compound  method  energy relative to the CuPt-type phase [meV atom⁻¹]
CsCl-type FeCo  MEAM (force field)  24.19